r2SCAN+rVV10 predicts that the (110) face of triclinic CuHg$_3$Cd$_8$Te$_{12}$ (space group P1) has a surface energy of 0.40 J/m2.
r2SCAN+rVV10 predicts that the (010) face of orthorhombic InTe$_2$ (space group Pnnm) has a surface energy of 0.22 J/m2.
r2SCAN+rVV10 predicts that the (11$\bar{2}$0) face of hexagonal ZrTiAl (space group P6$_3$/mmc) has a surface energy of 2.13 J/m2.
r2SCAN+rVV10 gives the (01$\bar{1}$8) face of rhombohedral SrSn$_3$Te$_4$ (space group R$\bar{3}$m) a surface energy of 0.32 J/m2.
DFT (r2SCAN) predicts that the (103) face of tetragonal Ir$_3$Si (space group I4/mcm) has a surface energy of 2.75 J/m2.
r2SCAN+rVV10 predicts that the (010) face of monoclinic SnPO$_3$F (space group P2$_1$/c) has a surface energy of 0.18 J/m2.
DFT (r2SCAN) gives the (1$\bar{1}$0) face of triclinic GaTi$_8$Nb$_8$Sb$_7$O$_{48}$ (space group P1) a surface energy of 0.84 J/m2.
r2SCAN+rVV10 gives the (101) face of tetragonal Cu$_2$MgSiSe$_4$ (space group I$\bar{4}$) a surface energy of 0.58 J/m2.
DFT (r2SCAN) predicts that the (102) surface of MgPt2Al (space group P4/mmm) has a surface energy of 1.33 J/m2.
r2SCAN+rVV10 gives the (011) face of monoclinic P$_4$O$_7$ (space group P2$_1$/c) a surface energy of 0.15 J/m2.
DFT (r2SCAN) predicts that the (111) surface of Ta3In (space group Pm-3n) has a surface energy of 2.07 J/m2.
r2SCAN+rVV10 gives the (100) face of tetragonal LaScPt (space group P4/nmm) a surface energy of 1.20 J/m2.